First-principles data

With DFT (PBE), we obtain for the (100) surface of PtZnAl4 (I422) (6.1 Å film) (remark: doubtful: it includes the strain energy of another functional's geometry) a surface energy of 1.00 J/m².
Calculations on Tl3GaAl4 (R-3m) with MACE-MPA-0 (machine-learned potential) yield an elastic constant C44 of 5.25 GPa, a highest zone-centre vibration of the computed cell of 173.9 cm⁻¹, a Poisson's ratio (Hill average) of 0.422, a longitudinal speed of sound in a polycrystal of 2.624 km/s, a transverse speed of sound in a polycrystal of 0.962 km/s and an elastic Debye temperature of 114.4 K.
Calculations on F_O (next to 1 Sn) in tetragonal SnTiPb2O6 (I4mm, no. 107) (x_F = 8.33%) with mBJ yield a net spin moment of the cell of 1 μB and a largest spin moment on one atom of 0.372 μB.
With PET-MAD-S 1.6 (machine-learned potential), we obtain for the (110) surface of Pb2SSe (P4/mmm) (6.0 Å film) a surface energy of 0.14 J/m².